Crystal; Symmetry; Case; Theory; Surface energy [J m⁻²]
(100)-oriented LiBaGaP2 surface; C2/m; 16.2 Å slab; hybrid DFT (HSE06); 0.91
(0001)-oriented HfGe2 surface; P6222; 16.3 Å slab; DFT (r2SCAN); 1.68